Calculated properties

Q: What does PBEsol give for In4GaP3As2 (Cm, monoclinic)?
A: The volume is 25 Å^3/atom.